DFT results

Within r2SCAN meta-GGA, monoclinic Ba3LaPu2O9 (C2/m) is found to have a shortest Pu–O distance of 2.13 angstrom, a shortest La–O distance of 2.34 angstrom and a shortest Ba–O distance of 2.80 angstrom.
Within r2SCAN meta-GGA, hexagonal Gd2Mn3Cu9P7 (P-6) is found to have a shortest Cu–P distance of 2.34 angstrom, a shortest Mn–P distance of 2.48 angstrom and a shortest Gd–P distance of 2.90 angstrom.
Within r2SCAN meta-GGA, tetragonal Sr2Cu4Ga3Sn (P-4m2) is found to have a shortest Cu–Ga distance of 2.46 angstrom, a shortest Cu–Sn distance of 2.63 angstrom and a shortest Sr–Cu distance of 3.30 angstrom.
monoclinic FeCoPt3 (P2_1/m) was studied in r2SCAN meta-GGA, where its shortest Co–Pt distance equals 2.59 angstrom and its shortest Fe–Pt distance equals 2.66 angstrom.
Ni3In7 (Im-3m) was studied in r2SCAN meta-GGA, where its shortest Ni–In distance equals 2.65 angstrom and its Ni–Ni nearest-neighbor distance equals 2.65 angstrom.
Within r²SCAN+rVV10, K2Cd3Te4 (Pnma) is found to have a shortest Cd–Te distance of 2.79 angstrom and a shortest K–Te distance of 3.48 angstrom.
Within r²SCAN+rVV10, monoclinic CsAgZnCl5 (C2/c) is found to have a shortest Zn–Cl distance of 2.24 angstrom, a shortest Ag–Cl distance of 2.39 angstrom and a shortest Cs–Cl distance of 3.39 angstrom.
Within r²SCAN+rVV10, tetragonal LiVCl2F4 (I4/mmm) is found to have a shortest V–F distance of 1.79 angstrom, a shortest Li–F distance of 1.91 angstrom and a shortest V–Cl distance of 2.23 angstrom.
Within r2SCAN meta-GGA, monoclinic LiCa2PuO6 (P2_1/c) is found to have a shortest Pu–O distance of 1.98 angstrom, a shortest Li–O distance of 2.14 angstrom and a shortest Ca–O distance of 2.33 angstrom.
Within r2SCAN meta-GGA, trigonal Ca2Ni4GeSi (P-3m1) is found to have a shortest Ni–Si distance of 2.34 angstrom, a shortest Ni–Ge distance of 2.35 angstrom and a shortest Ca–Ni distance of 2.80 angstrom.
Co3Ir (I4/mmm) was studied in r2SCAN meta-GGA, where its Co–Co nearest-neighbor distance equals 2.57 angstrom and its shortest Co–Ir distance equals 2.57 angstrom.
tetragonal ZrMn4As2 (P4_2/mnm) was studied in r2SCAN meta-GGA, where its shortest Mn–As distance equals 2.43 angstrom and its shortest Zr–As distance equals 2.89 angstrom.